{"compound": "R-3 ZnPdF6(01-12) on Fm-3m K2Se(111)", "method": "r2SCAN+rVV10 with HSE06 band edges", "band offset VBM(ZnPdF6) − VBM(K2Se) [eV]": -1.07, "band offset CBM(ZnPdF6) − CBM(K2Se) [eV]": -0.13}
{"compound": "HfO2 (010) (Pbca) on rhombohedral InBO3 (10-11)", "method": "r2SCAN+rVV10 with HSE06 band edges", "band offset VBM(HfO2) − VBM(InBO3) [eV]": 0.12, "band offset CBM(HfO2) − CBM(InBO3) [eV]": 1.37}